{"compound": "Sn3Rh2", "space_group": "P6_3/mmc, #194", "method": "r²SCAN+D3(BJ)-ATM", "mean atomic volume [Å³ per atom]": 20.2}
{"compound": "AuY6Se5", "space_group": "C2/m, #12", "method": "PET-MAD-S 1.6 (machine-learned potential)", "mean atomic volume [Å³ per atom]": 24.9}